- amorphous In-Zn oxide (In:Zn = 5:1), In atom (bonded to 5 O; 3.64 Å from the defect) at interstitial H (charge -1; as a hydroxyl; nearest metals Zn at 2.4 Å, In at 2.6 Å, In at 2.6 Å, In at 2.7 Å and In at 2.9 Å): r2SCAN (remark: not checked against measurements; a learned potential made the glass; metals trap two of the electrons, and in HSE06 such forms are almost never as stable as charge +1; includes a lasting rearrangement of the glass; without the cell's charged background, about 0.2 eV higher per unit of positive charge; with the core hole its sign may differ) initial-state In 1s binding-energy shift (relative to its element's mean in the defect-free film) 0.17 eV, initial-state In 1s binding-energy shift (relative to the same atom without the defect) 0.22 eV